Calculated properties

W4Cu (I4/m, tetragonal)
functional: EAM (force field)
remark: without LO-TO splitting
highest Γ-point phonon frequency: 235 cm^-1